Simulation summary

Within r2SCAN meta-GGA, SrLaCuS3 (Pnma) is found to have a bulk modulus of 68 GPa. Within r2SCAN meta-GGA, CdO₇P₂Rb₂ (P2₁/c, no. 14) is found to have a bulk modulus of 36 GPa. Within r²SCAN+U, Ni2Co(PO4)2 (P21) is found to have a bulk modulus of 109 GPa. Within r2SCAN meta-GGA, BaAuAlSn2 (I4mm) is found to have a bulk modulus of 59 GPa. CrFe₂Mn₅ (I4/mmm, no. 139) was studied in r2SCAN meta-GGA, where its bulk modulus equals 108 GPa. Within r²SCAN+rVV10, NdRbS₂ (R3̄m, no. 166) is found to have a bulk modulus of 45 GPa. C₂Hf₄N (C2/m, no. 12) was studied in r2SCAN meta-GGA, where its bulk modulus equals 206 GPa. Within r2SCAN meta-GGA, LaMo₄Na₅O₁₆ (I4₁/a, no. 88) is found to have a bulk modulus of 51 GPa. Zr3Rh4Cu (Pmmm) was studied in r2SCAN meta-GGA, where its bulk modulus equals 185 GPa. Al₂Pd₃Ti₄ (C2/m, no. 12) was studied in r2SCAN meta-GGA, where its bulk modulus equals 142 GPa. CrMo₄Si₃ (I4/mcm, no. 140) was studied in r2SCAN meta-GGA, where its bulk modulus equals 232 GPa. NiP₂Ti₂ (P6₃/mmc, no. 194) was studied in r2SCAN meta-GGA, where its bulk modulus equals 166 GPa. CuO₆Se₂Sr (C2/c, no. 15) was studied in r2SCAN meta-GGA, where its bulk modulus equals 50 GPa. C₆H₁₆Cl₆N₄O₄Re (P1̄, no. 2) was studied in r²SCAN+rVV10, where its bulk modulus equals 18 GPa. B6H10 (Cmc21) was studied in r²SCAN+rVV10, where its bulk modulus equals 8 GPa. MnCoB (Pmma) was studied in r2SCAN meta-GGA, where its bulk modulus equals 236 GPa. AsInSeSn (P3m1, no. 156) was studied in r²SCAN+rVV10, where its bulk modulus equals 30 GPa. AuO₆Sb₂ (P2₁/c, no. 14) was studied in r2SCAN meta-GGA, where its bulk modulus equals 159 GPa. Within r2SCAN meta-GGA, SbB3O6 (C2) is found to have a bulk modulus of 59 GPa. Within r2SCAN meta-GGA, BiGaO₆Sr₃ (P2₁/c, no. 14) is found to have a bulk modulus of 83 GPa. AgAsIn₂Te₂ (I4̄m2, no. 119) was studied in r²SCAN+rVV10, where its bulk modulus equals 49 GPa. Within r2SCAN meta-GGA, AlPt₂Zn (I4/mmm, no. 139) is found to have a bulk modulus of 205 GPa. AuCu₂Sc (Pmmn, no. 59) was studied in r2SCAN meta-GGA, where its bulk modulus equals 127 GPa. Within r2SCAN meta-GGA, RhGeTe (P21/c) is found to have a bulk modulus of 117 GPa. Within r2SCAN meta-GGA, MgNbO₆Ta (P3̄1c, no. 163) is found to have a bulk modulus of 137 GPa. CSe₃Ta₃ (R3̄, no. 148) was studied in r²SCAN+rVV10, where its bulk modulus equals 64 GPa. Within r2SCAN meta-GGA, PdPt₂Zr (P4/mmm, no. 123) is found to have a bulk modulus of 223 GPa. Mo6PtGe (Pm-3) was studied in r2SCAN meta-GGA, where its bulk modulus equals 269 GPa. Ba8RhPdPt2 (Cmmm) was studied in r2SCAN meta-GGA, where its bulk modulus equals 24 GPa. Within r2SCAN meta-GGA, Ti3PdZn2 (Pmmm) is found to have a bulk modulus of 129 GPa. Within r²SCAN+rVV10, Al₂Se₅ (C2/m, no. 12) is found to have a bulk modulus of 23 GPa. Within r2SCAN meta-GGA, Cu₂Ni₃ (R3̄m, no. 166) is found to have a bulk modulus of 194 GPa.